{"compound": "BaSrFe2O5", "space_group": "I222", "method": "r²SCAN+rVV10", "maximum local magnetic moment [μ_B]": 3.51, "magnetic polarization J [T]": 0.00, "E(lowest non-FM order) − E(FM) [meV per magnetic atom]": -338.4}
{"compound": "NaLi2NbO4", "space_group": "Pc", "system": "no spin", "method": "DFT-r2SCAN", "cell volume per atom [Å³/atom]": 12.6}